Computed values

According to r2SCAN on HSE06 geometries, S on O's site in rutile SnO2 [P42/mnm] (charge +1, spin 1/2, about C2v symmetry, nucleus: Sn with 5 O at 1.91 to 2.08 Å and 1 S at 2.36 Å, 2.36 Å from the atom with the most spin) (remark: this charge is never the stable one; the isotropic part lacks core polarization) has a ¹¹⁹Sn isotropic hyperfine parameter of 103 MHz and a ¹¹⁹Sn dipolar hyperfine coupling T (A∥ = a$_{iso}$ + 2T) of 3.83 MHz.